Computed values

At the r2SCAN+rVV10 level, a (1110)-oriented surface of tetragonal Cd3 Mg2 S4 Te1 (I-4m2, tetragonal) (outermost layer CdS, subsurface Mg) shows a surface energy γ of 0.56 J m-2.